Simulation summary

1. K2MoO4 (P-1), Ba substituting for K (site 2 of 2), 1 in 8: r²SCAN+rVV10 net magnetic moment of the simulation cell (spin only) 1 Bohr magnetons, maximum site-projected spin moment 0.635 Bohr magnetons
2. bismoclite (bismuth oxychloride), freestanding sheet, 2L: revTPSS computed bandgap 2.71 eV; vs observed: bulk BiOCl (P4/nmm): band gap 3.4 eV
3. PdPtSi$_{2}$ (#11), (001) surface, thickness t = 18.2 Å: MACE-MPA-0 (machine-learned potential) γ$_{surf}$ 1.35 J m⁻²
4. ZnMg$_{2}$O$_{3}$ (#11), (100) surface, thickness t = 10.2 Å: PBEsol+D3(BJ) (remark: doubtful: it includes the strain energy of another functional's geometry) γ$_{surf}$ 3.74 J m⁻²
5. ZnKCsS$_{2}$O$_{6}$ (#160): SevenNet-0 (machine-learned potential) average volume per atom 16.0 Å³ per atom
6. Si5GeN8 (Pm), neutral Si vacancy (site 3 of 5), 28-atom cell, from the pure elements: PBEsol+D3(BJ) (remark: doubtful: it includes the strain energy of another functional's geometry) E$_{form}$ 12.13 eV
7. VSi$_{5}$C$_{6}$ (#115): DFT-LDA average DOS within approximately ±0.4 eV of the Fermi level 0.203 states/eV per atom
8. Mn$_{5}$HfAs$_{4}$ (#8): DFT (PBEsol) mean interatomic distance between manganese and its 8 nearest neighbouring atoms 2.575 Å, mean interatomic distance between hafnium and its 8 nearest neighbouring atoms 2.708 Å
9. HfSiC$_{2}$ (#156), (11$\bar{2}$0) surface, thickness t = 5.0 Å: r2SCAN meta-GGA average nearest-neighbor distance 1.907 Å, film thickness t from the outermost nuclear positions 3.609 Å, shortest interatomic contact 1.787 Å
10. β-tin nitride, Ga$_{\mathrm{Sn}}$, site fraction 1/12: r2SCAN meta-GGA (remark: doubtful) net magnetic moment of the simulation cell (spin only) 0.004 Bohr magnetons, maximum site-projected spin moment 0.002 Bohr magnetons
11. AuAg (#123), (101) surface, thickness t = 14.1 Å: PET-OMAD-S (machine-learned potential) γ$_{surf}$ 0.99 J m⁻²
12. GaInNAs (#160), (11$\bar{2}$0) surface, thickness t = 3.7 Å: DFT (PBE) valence band maximum below the vacuum level 5.19 eV
13. Al3InP2As2 (Fmm2): DFT (PBE) mean interatomic distance between aluminum and its 4 nearest neighbouring atoms 2.438 Å
14. delta-molybdenum mononitride (#186): DFT (PBEsol) average DOS within approximately ±0.4 eV of the Fermi level 0.400 states/eV per atom
15. L12 Cu$_{3}$Au, (111) surface, thickness t = 12.9 Å: DFT (PBEsol) average nearest-neighbor distance 2.590 Å, film thickness t from the outermost nuclear positions 10.79 Å, shortest interatomic contact 2.546 Å
16. GaAu (#5): DFT (PBEsol) (remark: doubtful: the k-mesh, or the interpolation on it, may be too coarse) average DOS within approximately ±0.4 eV of the Fermi level 0.262 states/eV per atom
17. titanium dioxide (TiO$_{2}$) (#62), (010) surface, thickness t = 3.8 Å: DFT (PBEsol) (remark: doubtful: it includes the strain energy of another functional's geometry) γ$_{surf}$ 0.37 J m⁻²; vs observed: TiO2 (rutile, P42/mnm): mean surface energy 2.2 J/m² (anhydrous surface)
18. iridium (Ir), (110) surface, thickness t = 12.2 Å: SevenNet-l3i5 (machine-learned potential) γ$_{surf}$ 2.77 J m⁻²
19. In4AlGaP4As2 (C222): DFT (PBE) harmonic mean of the directional hole effective masses 0.108 m₀
20. WTi$_{3}$Si$_{8}$ (#5), neutral O$_{\mathrm{i}}$, periodic cell with 36 atoms: PW91+U average DOS within approximately ±0.4 eV of the Fermi level 0.364 states/eV per atom
21. As$_{4}$P$_{3}$I$_{3}$, freestanding sheet: DFT (PBE) lattice constant a 3.838 Å, b 9.008 Å, average nearest-neighbor distance 2.541 Å, thickness between the outermost atoms 6.126 Å, mean interatomic distance between arsenic and its 3 nearest neighbouring atoms 2.510 Å
22. wurtzite AlP (P63mc), (11-20) surface, 9.7 Å film: DFT (PBEsol) γ$_{surf}$ 0.90 J m⁻²
23. Laves phase Bi$_{2}$K, neutral K$_{\mathrm{Bi}}$, Bi-rich environment, 24 atoms per supercell: DFT (PBEsol) (remark: doubtful: the k-mesh, or the interpolation on it, may be too coarse) E$_{form}$ 1.29 eV
24. D0c AlPt$_{3}$, (101) surface, thickness t = 4.5 Å: EAM (force field) (remark: doubtful) γ$_{surf}$ 1.86 J m⁻²